Calculated properties

TaCo₂Ni (space group #119), (100) surface plane, 7.2 Å thick layer / vdW-DF-cx / electronic DOS in a window of about ±0.2 eV centered on the Fermi energy: 1.213 states/eV per atom / spin polarisation near the Fermi level: -31.80 % / maximum local spin moment: 1.412 μB
Pd₂AgZn₆ (space group #189) / HISS / electronic DOS in a window of about ±0.2 eV centered on the Fermi energy: 0.225 states/eV per atom
Y₄HfN₅ (space group #87), (110) surface plane, 10.7 Å thick layer / r²SCAN+SOC (remark: doubtful: it includes the strain energy of another functional's geometry) / surface energy σ: 1.86 J/m2
In₃Al₅N₆P₂ (space group #156), neutral Al(In) defect (site 2 of 3), relative to the pure elements, supercell of 64 atoms / r²SCAN+D3(BJ) / defect formation energy: -2.85 eV
Fe4PdNi7 (space group P-1) / WC (remark: doubtful: it includes the strain energy of another functional's geometry) / formation energy per atom: -0.02 eV atom⁻¹
iridium oxide (space group #136), (100) surface plane, 6.7 Å thick layer / DFT (LDA) (remark: doubtful: the cells may differ in a second way, such as a distortion that only some of them made, so their differences needn't come from the stated change) / workfunction: 6.58 eV
InAl₂B₂As₅ (space group #160), (11-20) surface plane, 7.6 Å thick layer / DFT-HSE06 / valence band maximum below the vacuum level: 5.51 eV
wurtz-stannite MgCu₂SiS₄, Re(Cu) defect, on 1 of 8 sublattice sites / r²SCANh (remark: doubtful: differences from other cells or methods may come from unequal k-meshes, smearings or other settings) / maximum local spin moment: 1.310 μB
Sr₂PtPd₃Si₄ (space group #21) / DFT-r2SCAN / a-axis length: 6.041 Å / lattice parameter b: 6.042 Å / lattice parameter c: 10.13 Å
Ca₂RuCuZn₆ (space group #12) / DFT-PBEsol / electronic DOS in a window of about ±0.4 eV centered on the Fermi energy: 0.455 states/eV per atom
Zr₃Ge (space group #1), neutral Zrᵢ defect, in the zirconium-rich limit, using a cell of 32 atoms / DFT-PBEsol / defect formation energy: 3.09 eV
LaRuPd₂Al₄ (space group #166), neutral v(La) defect, calculated in a cell of 32 atoms / DFT-r2SCAN / electronic DOS in a window of about ±0.4 eV centered on the Fermi energy: 0.369 states/eV per atom
La2SnI2 (space group P-3m1), sheet, 3 layers / HSEsol / valence band maximum below the vacuum level: 4.72 eV
Ca9Sn3O2 (space group P-3m1), neutral Sn vacancy (site 2 of 2), 28-atom cell / DFT-r2SCAN / net spin magnetization integrated over the cell: 2 μB / maximum local spin moment: 0.071 μB
Ta8V8Fe5Co3 (space group P422) / TM (remark: doubtful: it includes the strain energy of another functional's geometry) / formation energy per atom: -0.04 eV atom⁻¹
Ba₄N₂HBr (space group #166) / DFT-PBEsol / K0: 39 GPa
C54 RuAl₂, (010) surface plane, 8.0 Å thick layer / DFT-r2SCAN (remark: doubtful) / workfunction: 4.82 eV
La₉Ga₄ (space group #87), (101) surface plane, 9.3 Å thick layer / DFT-PBEsol / surface energy σ: 0.91 J/m2
KCeSe4 (space group P4/nbm), (100) surface, 6.3 Å film / EV93 / valence band maximum below the vacuum level: 3.75 eV
Al2B4N5P (space group R3), sheet, 2 layers / rev-vdW-DF2 (remark: doubtful) / valence band maximum below the vacuum level: 5.51 eV
EuPO4 (space group P21/c), neutral O vacancy (site 4 of 4), 24-atom cell, from the pure elements / DFT-r2SCAN / defect formation energy: 3.64 eV
RaAl2Te4 (space group I422), K substituting for Ra, 1 in 4 / DFT-HSE06 / theoretical largest Eg near the Fermi energy: 2.420 eV / theoretical E_LUMO − E_HOMO: 0.000 eV
Cs2BrClF2 (space group I4mm), neutral Cs vacancy (site 2 of 2), 30-atom cell / BLYP / theoretical largest Eg near the Fermi energy: 2.939 eV / theoretical E_LUMO − E_HOMO: 0.000 eV
InGaAl₂S₆ (space group #15), neutral v(S) defect (next to 1 Al, 1 Ga and 1 In), relative to the pure elements, supercell of 40 atoms / DFT-r2SCAN / defect formation energy: 2.19 eV